First-principles data

Q: What does revPBE give for BiTiBaKO6 (F-43m) (at 12 GPa)?
A: The hole effective mass (harmonic mean over directions) is 1.249 m_e.

Task: estimate the DFT-LDA result for a sheet of InGaSSe (-1% biaxial strain in its plane).
Answer: hole effective mass (harmonic mean over directions) 0.260 m_e, strain energy per atom 1.671 meV per atom and mean in-plane stress (σ_xx + σ_yy)/2 (negative in compression) -0.906 N/m

Task: estimate the DFT (PBEsol) result for Li9P2N (R-3m) (+3% biaxial strain in the (10-10) plane).
Answer: hole effective mass (harmonic mean over directions) 0.920 m_e, strain energy per atom 7.438 meV per atom and mean in-plane stress σ_∥ (positive = tensile) 2.270 GPa

Q: What does DFT (PBEsol) give for Cs2SiS4 (C2/m) (remark: doubtful)?
A: The hole effective mass (harmonic mean over directions) is 1.377 m_e.

Q: What does r2SCAN+rVV10 give for NbBiPb2O6 (Pmm2) (remark: doubtful)?
A: The hole effective mass (harmonic mean over directions) is 1.405 m_e.

Task: estimate the r2SCAN meta-GGA result for Si2GeN4 (P21/m) (+2.4% shear strain between [100] and [010]).
Answer: hole effective mass (harmonic mean over directions) 1.120 m_e, strain energy per atom 1.758 meV per atom and σ_shear 2.091 GPa

Q: What does r2SCAN meta-GGA give for BaSrF2Cl2 (Imma) (+0.75% uniaxial strain along [001])?
A: The hole effective mass (harmonic mean over directions) is 1.731 m_e, the strain energy per atom is 0.103 meV per atom and the uniaxial stress (tension positive) is 0.307 GPa.

Task: estimate the r2SCAN meta-GGA result for AlScAg2O4 (P-3m1).
Answer: hole effective mass (harmonic mean over directions) 0.810 m_e, isotropic shear modulus μ (Hill approximation) 46.02 GPa, Hill Young's modulus E_H 125.3 GPa, elastic tensor component C11 238.3 GPa and elastic tensor component C12 84.53 GPa

Q: What does r2SCAN+D3(BJ) give for Sn2SSe3 (P-3m1) (at 1 GPa) (remark: doubtful)?
A: The hole effective mass (harmonic mean over directions) is 0.908 m_e.

Q: What does DFT (PBE) give for PbAg2GeSe4 (I-4)?
A: The hole effective mass (harmonic mean over directions) is 0.623 m_e.

Q: What does DFT (PBEsol) give for Zr2PbBaO6 (Pmm2) (+1.5% biaxial strain in the (100) plane) (remark: doubtful)?
A: The hole effective mass (harmonic mean over directions) is 1.565 m_e.

Q: What does r2SCAN meta-GGA give for GaSc5N6 (P-6m2)?
A: The hole effective mass (harmonic mean over directions) is 0.338 m_e, the isotropic shear modulus μ (Hill approximation) is 73.96 GPa, the Hill Young's modulus E_H is 194.2 GPa, the Poisson's ratio ν_H in the Hill approximation is 0.313 and the polycrystalline longitudinal elastic wave velocity v_l is 8.208 km/s.